Computed values

| compound | system | method | result |
|---|---|---|---|
| layered hexagonal (held flat) Zn0.67Mg0.33O with Se on 4.17% of the anion sites | stress-free, one quasi-random Zn32Mg16O46Se2 cell | r2SCAN+rVV10 | average QTAIM atomic charge of Zn 1.27 e; average QTAIM atomic charge of Mg 1.74 e; average QTAIM atomic charge of O -1.45 e; average QTAIM atomic charge of Se -0.93 e |
| layered hexagonal (held flat) ZnO with Li on 8.33% of the cation sites and Sc on 8.33% of the cation sites | stress-free, one quasi-random Zn40Li4Sc4O48 cell | r2SCAN+rVV10 | average QTAIM atomic charge of Zn 1.30 e; average QTAIM atomic charge of Li 0.90 e; average QTAIM atomic charge of Sc 2.04 e; average QTAIM atomic charge of O -1.33 e |
| layered hexagonal (held flat) ZnO with Zr on 2.08% of the cation sites and compensating vacancies on 2.08% of the cation sites | stress-free, one quasi-random Zn46ZrO48 cell | r2SCAN+rVV10 | average QTAIM atomic charge of Zn 1.31 e; average QTAIM atomic charge of Zr 2.58 e; average QTAIM atomic charge of O -1.31 e |
| layered hexagonal (held flat) ZnO with Na on 8.33% of the cation sites and compensating vacancies on 4.17% of the O sites | stress-free, one quasi-random Zn44Na4O46 cell | r2SCAN+rVV10 | average QTAIM atomic charge of Zn 1.29 e; average QTAIM atomic charge of Na 0.85 e; average QTAIM atomic charge of O -1.31 e |
| zinc blende ZnO with In on 12.5% of the cation sites and compensating vacancies on 6.25% of the cation sites | stress-free, one quasi-random Zn39In6O48 cell | r2SCAN+rVV10 | average QTAIM atomic charge of Zn 1.28 e; average QTAIM atomic charge of In 1.87 e; average QTAIM atomic charge of O -1.27 e |
| Zn0.67Mg0.33O in the NaCl (B1) structure with 4.17% indium on the metal sites and compensating metal vacancies on 2.08% of them | stress-free, one quasi-random Zn29Mg16In2O48 cell | r2SCAN+rVV10 | average QTAIM atomic charge of Zn 1.32 e; average QTAIM atomic charge of Mg 1.75 e; average QTAIM atomic charge of In 1.92 e; average QTAIM atomic charge of O -1.46 e |